## CH3NCH2 on Al-terminated θ-CuAl2(001)
detailed balance with unit sticking on optB88-vdW//rev-vdW-DF2 results
remark: the same calculation in rev-vdW-DF2 missed its lab check on binding energies
log10 of the desorption rate constant in s⁻¹ at 200 °C: -7.4
log10 of the desorption rate constant in s⁻¹ at 300 °C: -3.0
log10 of the desorption rate constant in s⁻¹ at 400 °C: 0.1

## amorphous oxide of Ga and Zn in the atomic ratio 5:1, Ga atom (neighbours O at 1.84, 1.86, 1.87 and 1.89 Å; nearest metal Ga at 3.00 Å; 4.53 Å from the defect) at an O vacancy holding one H (charge 0; as H on metal; the missing O was bonded to 3 Ga; nearest metals Ga at 1.7 Å, Ga at 2.2 Å, Ga at 2.4 Å, Ga at 3.1 Å and Zn at 3.5 Å)
r2SCAN results
remark: a learned potential made the glass; this form is never the stable one in HSE06
s-orbital spin population in the atom's PAW sphere: 0.005 electrons
p contribution to the atom's net spin in its projector augmented-wave (PAW) sphere: 0.004 electrons
atomic d spin population ρ_d within the PAW radius: 0.001 electrons

## H_i in a-In-Ga-Zn-O (In:Ga:Zn = 2:2:1), charge -1, with H bonded to Ga at 1.75 Å, Zn at 1.85 Å, In at 2.04 Å, and 2.40 Å from the nearest O
r2SCAN results
remark: a learned potential made the glass; this method's wavenumbers just missed their lab check
highest harmonic vibrational frequency of H: 1342 1/cm
net atomic charge of H from Bader analysis: -0.48 e

## crystalline Si3Ge (P-4m2) with 1.9×10²⁰ cm⁻³ of B impurities at 1.56% Ge-site occupancy, atomically ordered alloy, neutral dopants on a regular lattice, r2SCAN cell of the dopant-free crystal, SOC off
LAK on r2SCAN geometries results
remark: not checked against measurements
host-core-aligned shift of the valence band maximum (VBM) with doping: 0.022 eV
band-unfolding weight of the VBM state: 99 %
fraction of the valence band edge state on boron: 0.8 %
doping-induced conduction band edge shift (aligned at the host cores): 0.021 eV
fraction of spectral weight preserved at the conduction band edge: 99 %
atom-projected weight of B at the conduction band edge E_C: 0.2 %

## amorphous In-Ga oxide (In:Ga = 1:1), O atom (of a hydroxyl; neighbours Ga at 1.88 Å (which has 4 O), Ga at 2.12 Å (5 O), In at 2.39 Å (6 O); H at 0.999 Å; 1.0 Å from the defect) at interstitial H (charge +1; as a hydroxyl; nearest metals Ga at 2.3 Å, Ga at 2.3 Å, Ga at 2.5 Å, Ga at 2.9 Å and In at 3.2 Å)
HSE06 ΔSCF on r2SCAN geometries results
remark: a learned potential made the glass; without the cell's charged background, about 0.2 eV higher per unit of positive charge
O 1s BE shift vs. mean O BE of the defect-free film: 1.42 eV

## aqueous equilibrium [LaF5]²⁻ + H2O ⇌ [LaF5(OH)]³⁻ + H⁺
r2SCAN-D4/SMD//B3LYP-D4 with no outer waters and a literature proton hydration energy results
remark: the same calculation in ωB97M-V/SMD missed its lab check; the method's mean absolute error on like measurements is 4.0 log units
−log K_a at 25 °C: 21.2

## pristine Co(0001), tricarbonyl(trimethylenemethane)ruthenium adsorbed on a full inhibitor layer of acetic acid (bound by AcOH → C2H3O2* + ½ H2; 6.8 per nm²), less one molecule per cell,, slab cell with a surface area of 1.47 nm²
r2SCAN+rVV10 results
remark: not checked against measurements
E_ads of the molecule (negative = bound): -0.50 eV

## amorphous In-Ga-Zn oxide (In:Ga:Zn = 2:1:1), O atom (bonded to 1 In, 1 Ga and 1 Zn; 3.90 Å from the defect) at an O vacancy (charge 0; the missing O was bonded to 2 In and 2 Zn; nearest metals Zn at 1.6 Å, Zn at 1.9 Å, In at 2.1 Å, In at 2.5 Å and Ga at 3.4 Å)
HSE06 on r2SCAN geometries results
remark: such values missed their lab check; a learned potential made the glass; the sign means little, as η is near 1
¹⁷O NMR quadrupolar coupling parameter C_Q: 4.46 MHz

## gas-phase EI fragmentation RuH3 + e⁻ → [RuH2]⁺ (rearrangement ion) + H + 2e⁻
PBE0-D3(BJ)//ωB97X-D3(BJ) results
remark: not checked against measurements
0 K thermochemical limit for the reaction: 9.87 eV

## monoclinic P21/c phase of ZrO2 with 3.12% of the O atoms removed for charge compensation and 12.5% of the cations replaced by Al, layer by layer, in adjacent cation planes normal to the b axis of the ferroelectric phase, supercell of Zr28Al4O62, σ_ij = 0 for all components
r2SCAN+rVV10 results
remark: the monoclinic phase is strongly distorted
average Bader charge per Al atom: 2.59 e
average Bader charge per Zr atom: 2.68 e
average Bader charge per O atom: -1.38 e

## bare Si(100), with buckled dimers (p(2×2)), C atom (in C9H24HfN3; bonded to 2 H, N and C; one of 3 alike) of the adsorbed product of the step Hf(NEtMe)4 → Hf(NEtMe)3* + NEtMe*, coverage 0.85 per nm²
PBEsol ΔSCF on r2SCAN+rVV10 geometries results
remark: its lab check passed, but had no case like this; the product may have lower forms
C 1s core-electron binding energy (CEBE) from the adsorbate-free substrate's vacuum level on a scale anchored to one measured line: 290.88 eV

## amorphous InGaZnO4 cooled from the melt at 270 K/ps, O atom (neighbours Ga at 1.83 Å (which has 4 O), Ga at 1.86 Å (3 O), Zn at 1.97 Å (4 O); 3.02 Å from the defect) at an O vacancy (charge 0; the missing O was bonded to 1 In, 1 Ga and 1 Zn; nearest metals Zn at 1.3 Å, Ga at 2.0 Å, In at 2.4 Å, Ga at 3.2 Å and Ga at 3.5 Å)
HSE06 on r2SCAN geometries results
remark: such values missed their lab check; a learned potential made the glass
¹⁷O NMR quadrupolar coupling parameter C_Q: 3.77 MHz
asymmetry parameter η of the electric field gradient tensor: 0.44

## H_i in a-In-Ga-Zn-O (In:Ga:Zn = 1:4:1), 174-atom model no. 8
HSE06 + transition-state theory with r2SCAN prefactors results
remark: a learned potential made the glass; the activation energy is too high, to judge by measurements
log10 D (cm²/s) at 100 °C, E_F at the CBM, with trapping in charge state -1: -20.2
log10 D (cm²/s) at 200 °C, E_F at the CBM, with trapping in charge state -1: -16.0
log10 D (cm²/s) at 300 °C, E_F at the CBM, with trapping in charge state -1: -13.2
log10 D (cm²/s) at 400 °C, E_F at the CBM, with trapping in charge state -1: -11.3

## an As dangling bond (backed by one As, one Ga and one In) with added OH near the interface of Al2O3 on As-terminated In0.5Ga0.5As(001), 0.9 Å into the In0.5Ga0.5As from interface 1, the upper As-terminated (001) face of In0.5Ga0.5As against Al2O3
HISS results
remark: one site in one model; the carrier is trapped on other atoms nearby; the site was built around H, so may be tight; a lower structure may be missing; the passivant also bonds to other atoms; a nearby site is lower; a lower state of another sort isn't counted; not checked against measurements
dissociation energy into the defect plus a free OH radical (positive if bound), charge 0 conserved: 3.39 eV

## the gas-phase dissociation Bi(NH2)⁺ → Bi + NH2⁺
ωB97M-V//ωB97X-D3(BJ) results
remark: not checked against measurements
energy change on dissociation at 0 K: 5.85 eV

## gaseous NCO⁺, cation of: the neutral radical of the isocyanato ligand
ωB97M-V//ωB97X-D3(BJ) results
lowest-energy spin multiplicity: 3

## Si vacancy near the interface of SiO2 on 4H-SiC(11-20), 0.7 Å into the 4H-SiC from interface 2, at a site bonded to 3 C + 1 O, Fermi level at the VBM of 4H-SiC, against Si
HSE06 results
remark: one site in one model; the defect moves or rebonds away from this site; not checked against measurements
ΔE_f, charge state 0: 4.61 eV

## baddeleyite (ZrO2), In at the Zr position, net spin moment: 1 μB for charge 0, 0 μB for charge -1
r2SCAN results
remark: the same atoms are lower as another defect; depends on the cell's size; such energies were too low in their lab check
E_em for electron capture at q = 0 (vertical, if radiative): 3.77 eV

## gas-phase reaction Si(OH)3 → Si(OH)2 + OH
a collision-limit estimate on ωB97M(2)//PBE0-D3(BJ) results
remark: not checked against measurements
upper bound on log10(k∞/s⁻¹) at 200 °C: -18.5
upper bound on log10(k∞/s⁻¹) at 300 °C: -12.3
upper bound on log10(k∞/s⁻¹) at 400 °C: -8.0

## Cl-loss step SiCl3* → SiCl2* + Cl* on the ScSi(010) slab (Sc/Si-terminated, bulk cell edges c < a < b)
harmonic transition-state theory on RPBE//rev-vdW-DF2 results
remark: the program warned about an electronic state; the saddle has no imaginary mode on a rigid slab; the barrier may be too low, as DFT didn't follow the whole path
log₁₀ of the forward rate constant k_f (s⁻¹) at 200 °C: 12.2
log₁₀ of the forward rate constant k_f (s⁻¹) at 300 °C: 12.2
log₁₀ of the forward rate constant k_f (s⁻¹) at 400 °C: 12.3
log10 k_b (s⁻¹ per site, unit coverages) at 300 °C: 2.0

## the reaction Rh(C2H4)(CO)2* → Rh(CO)2* + C2H4* on Al/Rh-terminated RhAl(110)
optB88-vdW//rev-vdW-DF2 results
remark: the same calculation in rev-vdW-DF2 missed its lab check
barrier height from the adsorbed reactant to the transition state: 0.58 eV

## 4H-SiC, C-site vacancy paired with Mg at the Si position, 4H polytype, charge +1, spin 1/2, on the hexagonal site of Si and the quasi-cubic site of C, about C1 symmetry, nucleus: C with 3 Si at 1.85 to 1.86 Å and 1 Mg at 2.21 Å, with the most spin
DD-PBE0 on HSE06 geometries results
isotropic ¹³C hyperfine coupling constant: 38.8 MHz
anisotropic ¹³C HFC A_aniso (A∥ = A_iso + 2A_aniso): 46.3 MHz
∫(ρ↑ − ρ↓) dV over the atom's Voronoi cell: 0.490 electrons

## planar-constrained hexagonal h-GaN with 16.7% of the cations replaced by B, wz (0001) in-plane lattice, ε_∥ = +1%, 1 SQS, Ga40B8N48
HSE06 on r2SCAN+rVV10 geometries results
remark: not checked against measurements
valence band maximum relative to that of the wurtzite film, aligned at the anions: 0.31 eV
conduction-band edge referenced to that of the wurtzite film, with anion-site alignment: -0.30 eV

## H2O adsorbate on the clean (110) face of rutile-structured GeO2, molecular adsorption, coverage 0.93 nm⁻²
RPBE-D3//r2SCAN+rVV10 results
remark: depends on the slab's thickness
adsorbate binding energy E_b (more negative = stronger binding): -1.02 eV

## *CH3NH → *CH2NH + *H on Al3Ti(110) (Al-terminated)
rev-vdW-DF2 results
remark: not checked against measurements
reaction energy with each species adsorbed separately: 0.82 eV

## polar orthorhombic (Pca21) Hf0.5Zr0.5O2 with Sc on 6.25% of the cation sites and compensating vacancies on 1.56% of the O sites, (111) thin film under -3% epitaxial strain, equal biaxial, one Hf15Zr15Sc2O63 SQS supercell, single-domain, Cartesian 1 along the longest lattice vector of the polar cell, 3 along +P with fluorite as the zero of polarization
r2SCAN results
remark: not checked against measurements
piezoelectric modulus d33,f of a laterally clamped film along the surface normal: -3.81 pm/V

## (111) CaF2, top Ca atom (originally bonded to 7 F), A = 1.52 nm² per surface cell
r2SCAN+rVV10 results
Bader charge of the Ca atom: 1.70 e
shortest Ca–surface bond length: 2.33 Å

## aqueous half-reaction [RuO4(OH)]⁻ + H⁺ + e⁻ ⇌ [RuO4]⁻ + H2O
PBE0-D3(BJ)/SMD//B3LYP-D4 with 12 explicit outer waters results
remark: the method's mean absolute error on like measurements is 0.19 V; a relaxation didn't converge
standard half-cell reduction potential versus SHE: 2.33 V

## Ni at the Σ3 (112)[1-10] symmetric tilt grain boundary in fcc Cu, substituting for Cu, 1.6 solute atoms per nm²
LAK + Landauer transport results
remark: the same calculation in r2SCAN missed its lab check on pure metals' clean boundaries; the solute hardly binds there; the solute's site lies off the boundary plane; may not be converged
increase in resistance-area product over the clean boundary: 0.017 fΩ m²
Sharvin-corrected specific resistance: 0.126 fΩ m²
average electron reflection coefficient: 12.4 %
area-normalised Landauer conductance, G/A: 0.9848 ×10¹⁵ S/m²

## interstitial H near the interface of amorphous HfO2 on amorphous InGaZn4O7, 5.8 Å into the amorphous InGaZn4O7 from interface 1, bonded to 1 O at charge +1, bonded to 1 In at charge -1
TASK results
remark: one site in one model; shallow levels aren't counted
q for E_VBM ≤ E_F ≤ E_CBM in a-InGaZn4O7: 1 e

## c-In2O3, Zn–vacancy pair moving on the In sublattice, path: the lowest for long-range travel, charge -4
r2SCAN results
remark: the pair may not be bound; a rival form or path lies close; not checked against measurements
volume of migration, defined as +∂E_m/∂p: 3.1 Å³
rate of change of the diffusion barrier with equibiaxial tensile strain in the (001) plane, lowest value over orientations: -112 meV/%
biaxial strain sensitivity of the activation energy for migration, (001) plane, tension positive, signed maximum over orientations: 107 meV/%
lowest (signed) strain coefficient of the migration energy among orientations, under uniaxial tension along [110]: -78 meV/%
(∂E_m/∂ε)_max over orientations, uniaxial stress along [110], tension positive: 81 meV/%

## hydroxylated monoclinic HfO2(-111) surface (2.3 terminal OH/nm², 2.3 bridging OH/nm²), surface Hf atom (bonded to 6 O and H; 1.9 Å below the adsorbate-free surface's top heavy atom) beside intact adsorbed B2H6, adsorbed at an areal density of 0.76/nm²
PBEsol ΔSCF on r2SCAN+rVV10 geometries results
remark: its lab check passed, but had no case like this; its calibration, in a metal, may not carry over; at best metastable, as a reacted form is lower; less sure for a transition metal in a compound
Hf 4f7/2 core-electron binding energy (CEBE) from the adsorbate-free substrate's vacuum level on a scale anchored to one measured line: 21.14 eV